[DFT (r2SCAN)] silver (Ag) [R-3m]: DOS at EF = 0.27 per eV per atom
[DFT (r2SCAN)] Fe-Pt-Al compound Fe4PtAl5 [P4/mmm]: average atomic basin volume of iron from Bader analysis = 17.8 Å^3, average atomic basin volume of platinum from Bader analysis = 23.5 Å^3, average atomic basin volume of aluminum from Bader analysis = 6.4 Å^3
[r²SCAN+rVV10] K2CaPaSe4 (potassium calcium protactinium selenide) [P2/m]: electron DOS effective mass = 5.8 mₑ, effective density of states in the conduction band at 300 K = 3.5e+20 cm⁻³, energy offset of the next same-spin conduction band = 0.12 eV, hole DOS mass mdh = 24 mₑ, hole effective density of states (Nv) at 300 K = 3e+21 cm⁻³, valence-band separation Ev1 − Ev2 within the VBM spin channel = 1.56 eV
[DFT (r2SCAN)] Na3AsF6 [P21/c]: calculated electronic band gap = 4.99 eV